At the r2SCAN level, a (10-10)-oriented AlIrF6 surface in #148 (7.1 Å thick) shows an E_surf of 1.37 J/m². At the vdW-DF2 level, a (11-20)-oriented SnPb2STe2 surface in #164 (6.6 Å thick) (remark: doubtful: it includes the strain energy of another functional's geometry) shows an E_surf of 0.48 J/m². According to HSEsol, the (11-20) surface of rhombohedral BaBiO3 in R-3 (12.4 Å film) (remark: doubtful: it includes the strain energy of another functional's geometry) has an E_surf of 0.59 J/m². At the r2SCAN level, the (110) surface of Sc5SnBi4 in I4/m (13.2 Å film) shows an E_surf of 0.82 J/m². At the HSE12s level, a (110)-oriented Ni4Rh surface in #139 (7.2 Å thick) (remark: doubtful: it includes the strain energy of another functional's geometry) shows an E_surf of 0.63 J/m². According to HSE06, a (10-11)-oriented Ca3N2 surface in #164 (14.8 Å thick) has an E_surf of 0.73 J/m². At the r2SCAN level, the (101) surface of Ti4CoSn in P4/mcc (6.0 Å film) shows an E_surf of 1.59 J/m². At the HSE06 level, a (001)-oriented CrRaS2 surface in #129 (9.1 Å thick) (remark: doubtful: it includes the strain energy of another functional's geometry) shows an E_surf of 0.34 J/m². According to MS-PBEl, a (100)-oriented Rh3GeBi2 surface in #36 (11.6 Å thick) (remark: doubtful: it includes the strain energy of another functional's geometry) has an E_surf of 0.78 J/m². According to optPBE-vdW, a (010)-oriented Nb2Mg2O7 surface in #12 (4.4 Å thick) (remark: doubtful: it includes the strain energy of another functional's geometry) has an E_surf of 0.88 J/m². According to WC, a (001)-oriented Fe13Si2 surface in #12 (14.0 Å thick) (remark: doubtful: it includes the strain energy of another functional's geometry) has an E_surf of 3.26 J/m². At the HSE06 level, a (001)-oriented RuW2Se4 surface in #2 (13.4 Å thick) shows an E_surf of 0.22 J/m². According to HISS, a (110)-oriented AlIrFeNb surface in #216 (6.4 Å thick) (remark: doubtful: it includes the strain energy of another functional's geometry) has an E_surf of 1.74 J/m². At the PBEsol level, a (110)-oriented Al4Ni3Rh surface in #123 (8.2 Å thick) shows an E_surf of 1.85 J/m². According to r2SCAN, the (100) surface of KInTe2 in I4/mcm (12.8 Å film) has an E_surf of 0.20 J/m². At the r2SCAN level, a (100)-oriented Cs5F4Cl surface in #12 (12.5 Å thick) shows an E_surf of 0.20 J/m².